According to HSE06, monoclinic LiO4PbV (P21/m) has a theoretical layer band gap of 4.83 eV. According to r²SCAN, the monoclinic BiCuMgS3 (10-1) surface (P21/m) (Bi termination above S, from the bulk band edges) has an ionization potential of 3.68 eV. At the r2SCAN with HSE06 band edges level, a substitutional Se dopant in cubic carbon (Fd-3m) shows an emission width at 300 K (hole capture at charge +1) of 0.59 eV. According to HSE06, triclinic C5H5N2NaO4 (P-1) has a theoretical layer band gap of 2.80 eV. According to DD-RSH-CAM, an O atom occupying a P lattice site in WZ indium phosphide has a transition level above valence band (+1/0) of 1.15 eV, a transition level below conduction band (+1/0) of 0.40 eV, a transition level above valence band (0/-1) of 1.48 eV and a transition level below conduction band (0/-1) of 0.06 eV. According to r2SCAN with HSE06 band edges, a Zn-site vacancy in zinc silicate phase II (remark: further charges may be stable) has a zero phonon line (electron capture at charge -1) of 2.57 eV, a relaxation energy (electron capture at charge -1) of 1.05 eV, a mean phonon energy (electron capture at charge -1) of 80 meV, a lower bound on the Huang Rhys factor (electron capture at charge -1) of 13.2, a classical barrier to nonradiative capture (electron capture at charge -1) of 0.55 eV and an emission peak if radiative (electron capture at charge -1) of 1.52 eV. At the r2SCAN+rVV10 level, Lu(OH)2Br (P21/m) shows an exfoliation energy of 40.2 meV/Å², an exfoliation energy of 74 meV/atom, a layer ionisation energy of 6.82 eV, a layer electron affinity of 2.90 eV and a layer thickness between outermost nuclei of 5.61 Å. At the r2SCAN on a learned potential's paths level, O diffusion via vacancies in orthorhombic DyBCO (Pmmm) (path: the easiest) shows a migration barrier of 0.63 eV. At the HSE06 level, the Li-Zr pair (Li(Ga)–Zr(Ga)) in β-gallium oxide (C2/m) (remark: shallow levels aren't counted) shows a highest stable charge of 2 e and a lowest stable charge of -1 e. According to HSE06, C14H14N8NiO2 (P21/c) has a theoretical layer band gap of 3.03 eV. According to r²SCAN, the orthorhombic Al5N3O3 (010) surface (Pmm2) (AlN termination above AlN and O, from the bulk band edges) has an ionization potential of 6.12 eV. According to r2SCAN with HSE06 band edges, S vacancy in BiGa2S4 (P4/nnc) (in the growth that favours it most) has a formation energy with Fermi level in mid gap of 1.83 eV.